1. (110) Ti$_3$NbFe$_2$ surface [P4/mmm], 10.4 Å slab: PBEsol calculated band gap 0.00 eV
2. (100) Ca$_2$Rh surface [I4/mcm], 10.4 Å slab: r²SCAN+SOC density of electronic states g(E) within roughly 0.2 eV on either side of the Fermi level 0.515 states/eV per atom